First-principles data

r2SCAN + harmonic transition-state theory gives an O vacancy in the near-interface region of SiO2 on polar-face GaN (1.1 Å into the amorphous SiO2 from interface 2, the N face, (000-1), of GaN against SiO2, total charge 0, reaction: Si-Si + H2O → Si-OH + H-Si) (remark: one path at one site in one model; an end point may not be fully relaxed; the path dips below its end; only H's modes are counted; no tunnelling; not checked against measurements) a KIE (k_H/k_D) of the reverse reaction at 125 °C of 2.7 and a KIE (k_H/k_D) of the reverse reaction at 400 °C of 1.9.
r2SCAN + harmonic transition-state theory predicts that dangling bond on a germanium atom with two Ge and one O nearest neighbors, in the vicinity of the HfO2/Ge(001) interface (0.4 Å into the Ge from interface 2, the lower (001) face of Ge against HfO2, total charge 0, reaction: Ge-H + H′2 → Ge-H′ + HH′) (remark: one path at one site in one model; an end point may not be fully relaxed; more than one step, with one saddle converged; only H's modes are counted; no tunnelling; not checked against measurements) has a KIE (k_H/k_D) of the reverse reaction at 125 °C of 2.5 and a KIE (k_H/k_D) of the reverse reaction at 400 °C of 2.2.